{"formula": "rhombohedral LaAlO3", "sg": "R-3c", "case": "Sr on La's site next to a vacancy of O", "xc": "HSE06", "remark": "a level of Sr_La–v_O may be missing", "(2+/+) charge transition level above the VBM [eV]": 0.02, "(2+/+) charge transition level below the CBM [eV]": 5.44, "(+/0) charge transition level above the VBM [eV]": 3.74, "(+/0) charge transition level below the CBM [eV]": 1.72, "(0/-) charge transition level above the VBM [eV]": 4.17, "(0/-) charge transition level below the CBM [eV]": 1.30}
{"formula": "Nb₂₈.₅₇O₇₁.₄₃ glass (at.%)", "case": "Bᵢ center, mean over sites", "xc": "HSE06", "remark": "this method failed its lab check; a learned potential made the glass; the carrier often lies away from the defect", "(2+/+) charge transition level above the VBM [eV]": 3.90, "(2+/+) charge transition level below the CBM [eV]": 0.41, "(3+/+) charge transition level above the VBM [eV]": 3.81, "(3+/+) charge transition level below the CBM [eV]": 0.50}
{"formula": "Cu2CdGeSe4", "sg": "Pmn21", "case": "Sb on Ge's site", "xc": "HSE06", "(+/0) charge transition level above the VBM [eV]": 0.66, "(+/0) charge transition level below the CBM [eV]": 0.28}
{"formula": "CaYCuTeSe₂", "sg": "Cmcm", "case": "V_Te center", "xc": "DD-RSH-CAM", "remark": "further charges may be stable", "(2+/0) charge transition level above the VBM [eV]": 0.69, "(2+/0) charge transition level below the CBM [eV]": 1.06}
{"formula": "Sr₂Bi₂O₂Se₃", "sg": "C2/m", "case": "V_Se center, site 4i at 0.37 0 0.29", "xc": "DD-RSH-CAM", "remark": "further charges may be stable", "(2+/0) charge transition level above the VBM [eV]": 0.95, "(2+/0) charge transition level below the CBM [eV]": 0.85}
{"formula": "CaZr(SO4)3", "sg": "R3c", "case": "O vacancy, site 18b at 0.03 0.21 0.56", "xc": "r2SCAN with HSE06 band edges", "remark": "further charges may be stable", "(2+/+) charge transition level above the VBM [eV]": 1.66, "(2+/+) charge transition level below the CBM [eV]": 4.25}